Formula  Case  Method  Remark  Result
germanium-doped Ga2O3 in the α (R-3c) phase (Ge on 3.12% of Ga sites, 1.3×10²¹ Ge atoms per cm³)  periodically repeated neutral dopants, lattice constants fixed at the undoped r2SCAN values  r2SCAN  the same calculation in HSE06 missed its lab check  spin-orbit-induced relative change in m*_opt of the undoped host at equivalent rigid-band electron doping 0.0 %
P-4m2 phase of Si3Ge with zinc substituted for 6.25% of its germanium atoms (7.5×10²⁰ dopants per cm³)  ordered alloy supercell, periodic charge-neutral doping, pristine r2SCAN lattice constants  r2SCAN  the same calculation in HSE06 missed its lab check  spin-orbit-induced change in the Drude effective mass of the dopant-free host with the same number of holes in rigid bands 2 %
GaAs (F-43m) with Sn on 6.25% of the As sites (1.4×10²¹ cm⁻³)  periodic array of neutral dopants, at the undoped r2SCAN lattice  r2SCAN  the same calculation in HSE06 missed its lab check  spin-orbit-induced change in the Drude effective mass of the dopant-free host with the same number of holes in rigid bands 17 %